{"formula": "Ga2NAs", "sg": "P3m1", "case": "+2.4% biaxial strain in the (0001) plane, other dimensions held", "xc": "r2SCAN meta-GGA", "total energy per atom referenced to zero strain [meV/atom]": 13.12, "mean in-plane stress σ_∥ (positive = tensile) [GPa]": 5.003}
{"formula": "Zn5S3Se2", "sg": "No. 160", "case": "-1.5% (10-10) biaxial strain", "xc": "DFT (PBE)", "total energy per atom referenced to zero strain [meV/atom]": 3.568, "mean in-plane stress σ_∥ (positive = tensile) [GPa]": -1.662}
{"formula": "InN", "case": "-4.5% (10-10) biaxial strain", "xc": "r2SCAN meta-GGA", "total energy per atom referenced to zero strain [meV/atom]": 45.92, "mean in-plane stress σ_∥ (positive = tensile) [GPa]": -10.27}
{"formula": "Hg8S5Se3", "sg": "No. 156", "case": "[0001] axis strained by +1.6%, remaining dimensions unchanged", "xc": "Stillinger-Weber (force field)", "total energy per atom referenced to zero strain [meV/atom]": 1.974, "uniaxial stress (tension positive) [GPa]": 1.509}
{"formula": "TiCoNiSi6", "sg": "P3m1", "case": "+2% uniaxial strain along [11-20], other dimensions held", "xc": "PET-OMat-S (machine-learned potential)", "total energy per atom referenced to zero strain [meV/atom]": 3.655, "uniaxial stress (tension positive) [GPa]": 4.083}
{"formula": "MgZnO2", "sg": "No. 31", "case": "+1% biaxial strain parallel to (001), zero out-of-plane strain", "xc": "DFT (PBEsol)", "total energy per atom referenced to zero strain [meV/atom]": 1.917, "mean in-plane stress σ_∥ (positive = tensile) [GPa]": 2.728}
{"formula": "costibite CoSbS", "sg": "Pmn21", "case": "-3% biaxial strain in the (100) plane", "xc": "DFT (PBEsol)", "total energy per atom referenced to zero strain [meV/atom]": 26.52, "mean in-plane stress σ_∥ (positive = tensile) [GPa]": -8.968}
{"formula": "Sr3Co2O5Cl2", "sg": "I4/mmm", "case": "+1% biaxial strain in the (001) plane", "xc": "MACE-MPA-0 (machine-learned potential)", "total energy per atom referenced to zero strain [meV/atom]": 1.252, "mean in-plane stress σ_∥ (positive = tensile) [GPa]": 1.254}
{"formula": "Mg2SSe", "sg": "No. 156", "case": "uniaxially strained by -1% along [0001]", "xc": "DFT (PBEsol)", "total energy per atom referenced to zero strain [meV/atom]": 0.361, "uniaxial stress (tension positive) [GPa]": -0.457}
{"formula": "TiSnSe4", "case": "sheet, +1.5% biaxial strain in its plane", "xc": "PET-OMAD-S (machine-learned potential)", "total energy per atom referenced to zero strain [meV/atom]": 3.698, "average in-plane stress σ_2D (+ tensile, − compressive) [N/m]": 0.979}
{"formula": "half-Heusler TiPtGe", "sg": "No. 216", "case": "uniaxially strained by +1.6% along [001]", "xc": "DFT (PBEsol)", "total energy per atom referenced to zero strain [meV/atom]": 1.434, "uniaxial stress (tension positive) [GPa]": 1.806}
{"formula": "PdNi6Al", "sg": "No. 123", "case": "+1.6% (001) biaxial strain", "xc": "EAM (force field)", "total energy per atom referenced to zero strain [meV/atom]": 2.364, "mean in-plane stress σ_∥ (positive = tensile) [GPa]": 1.857}
{"formula": "LaSb5O12", "sg": "R-3m", "case": "+1.5% biaxial strain in the (0001) plane", "xc": "DFT (PBEsol)", "total energy per atom referenced to zero strain [meV/atom]": 4.381, "mean in-plane stress σ_∥ (positive = tensile) [GPa]": 3.491}
{"formula": "Mo2GaC MAX phase", "sg": "No. 194", "case": "+2.4% biaxial strain parallel to (0001), zero out-of-plane strain", "xc": "PET-OMAD-S (machine-learned potential)", "total energy per atom referenced to zero strain [meV/atom]": 16.80, "mean in-plane stress σ_∥ (positive = tensile) [GPa]": 8.293}
{"formula": "WSe3", "sg": "No. 113", "case": "-0.8% (001) biaxial strain", "xc": "GFN1-xTB (tight binding)", "remark": "doubtful: it relaxed to a cell whose proportions differ from the given one's by over 8%", "total energy per atom referenced to zero strain [meV/atom]": 0.177, "mean in-plane stress σ_∥ (positive = tensile) [GPa]": -0.101}
{"formula": "Pt2STe", "case": "2D form, uniaxial strain of +1% parallel to the shortest primitive vector", "xc": "PET-OMat-S (machine-learned potential)", "total energy per atom referenced to zero strain [meV/atom]": 0.643, "uniaxial membrane stress (negative in compression) [N/m]": 0.623}